DFT results

With WC, we obtain for Pd3MgCu2 (space group P-3m1) a volume of 14 Å³ per atom.
With r2SCAN, we obtain for ordered Mg0.4Cd0.6Se (space group R-3m) a volume of 22 Å³ per atom.
Calculations on SnSi5C4Ge2 (space group P3m1) with SevenNet-0 (machine-learned potential) yield a volume of 14 Å³ per atom.
With PBEsol, we obtain for Zn3In2O6 (space group R3m) a volume of 13 Å³ per atom.